At the HSE level, HgGa4P4Te (R3m) (biaxial ε∥ = -2.4%, (0001) plane) (remark: doubtful) shows a calculated smallest direct gap of 0.331 eV.
According to GGA-PBEsol, Mg3BN3 (P4/mmm) ([001] axis strained uniaxially by +1.2%) has an energy relative to the unstrained cell of 1.141 meV/atom and a uniaxial stress, positive in tension of 2.980 GPa.
At the HSE level, Zn6S2Te3Se (P1) (remark: doubtful: it includes the strain energy of another functional's geometry) shows an energy of mixing from Zn3SSe2 and Zn3STe2 in the Cc structure of 7.666 meV/atom.
Measurements on V2O5 (Pmmn) find a band gap of 2.17 eV (n-type, bulk oxide). At the vdW-DF3-opt1 level, V2O5 (P-1) (under uniaxial strain of +2% in the [100] direction, other dimensions fixed) shows a calculated band gap of 1.80 eV.